## Ga3Zn6Au3SrBa2 in Fmm2, orthorhombic
r²SCAN results
mean bond length at the Sr site for 18-fold coordination: 3.509 Å

## Ba3SrPd2Ag6Ga8 in Fmm2
r²SCAN results
mean bond length at the Sr site for 18-fold coordination: 3.537 Å